First-principles data

formula, space group, functional, volume [Å³ per atom]
Fr2S3, Cmc21, r²SCAN, 37.1